Simulation summary

C₈H₇NO₂ (space group P2₁, monoclinic) by r²SCAN+rVV10 => heat of formation -0.23 eV per atom
barium zinc aluminum germanide Ba₂Zn₄AlGe₃ (space group P-4m2, tetragonal) by r²SCAN => heat of formation -0.41 eV per atom
Ti4InC2 (space group R-3m) by r²SCAN => heat of formation -0.74 eV per atom
La₄Se₂Cl₃ (space group P-3m1, trigonal) by r²SCAN+rVV10 => heat of formation -2.27 eV per atom
PtSO4 (space group I222) by r²SCAN+rVV10 => heat of formation -0.90 eV per atom
NaLiFe2Cl8 (space group I-4m2) by r²SCAN+U+rVV10 => heat of formation -1.33 eV per atom
K4BaGe3O9 (space group C2) by r²SCAN => heat of formation -2.10 eV per atom
thallium silver neptunium chloride TlAgNpCl₆ (space group P-31c, trigonal) by r²SCAN+U => heat of formation -1.58 eV per atom
intermetallic MgRhPtIn (space group F-43m, cubic) by r²SCAN => heat of formation -0.68 eV per atom
CsRb₂Ge₂Cl₇ (space group C2/m, monoclinic) by r²SCAN+rVV10 => heat of formation -1.68 eV per atom
strontium platinum phosphide Sr₈PtP₂ (space group C2/m, monoclinic) by r²SCAN => heat of formation -0.71 eV per atom
Ba₂HfOS₃ (space group Immm, orthorhombic) by r²SCAN => heat of formation -2.59 eV per atom
C₅NCl₅ (space group Pc, monoclinic) by r²SCAN+rVV10 => heat of formation -0.11 eV per atom
LiTl3Te2Se6 (space group C2/m) by r²SCAN+rVV10 => heat of formation -0.38 eV per atom
thallium copper titanium fluoride TlCuTiF₆ (space group P-31c, trigonal) by r²SCAN => heat of formation -2.73 eV per atom
barium chromium vanadium oxide BaCrV₂O₈ (space group P-3m1, trigonal) by r²SCAN+U => heat of formation -2.51 eV per atom
intermetallic Fe₂CrGa (space group F-43m, cubic) by r²SCAN => heat of formation 0.00 eV per atom
cesium potassium plutonium chloride CsK₂PuCl₆ (space group R3, rhombohedral) by r²SCAN+rVV10 => heat of formation -2.37 eV per atom
Na2NpSbTe4 (space group P2/m) by r²SCAN+rVV10 => heat of formation -0.93 eV per atom
intermetallic MgTiRhIn (space group F-43m, cubic) by r²SCAN => heat of formation -0.45 eV per atom
rhodium copper antimonide Rh₂CuSb (space group Fm-3m, cubic) by r²SCAN => heat of formation -0.29 eV per atom
K2PbTh2Te6 (space group C2/m) by r²SCAN+rVV10 => heat of formation -1.27 eV per atom
CePrN2 (space group R-3m) by r²SCAN => heat of formation -1.62 eV per atom
Na6CdF8 (space group Fm-3m) by r²SCAN => heat of formation -2.83 eV per atom
hcp Kr by r²SCAN+rVV10 => heat of formation -0.14 eV per atom
copper manganese telluride CuMnTe₃ (space group P-1, triclinic) by r²SCAN => heat of formation -0.18 eV per atom
CsRbSiSe₂S (space group C2/m, monoclinic) by r²SCAN+rVV10 => heat of formation -1.23 eV per atom
Fe3Pd6Al (space group P21/m) by r²SCAN => heat of formation -0.31 eV per atom
Cs4Ce3AgS8 (space group R-3m) by r²SCAN+rVV10 => heat of formation -1.73 eV per atom
intermetallic MgNiPdIn (space group F-43m, cubic) by r²SCAN => heat of formation -0.42 eV per atom
C₈H₁₃NO₅S (space group Cmc2₁, orthorhombic) by r²SCAN+rVV10 => heat of formation -0.40 eV per atom
Y2HfN3 (space group I4/mmm) by r²SCAN => heat of formation -1.93 eV per atom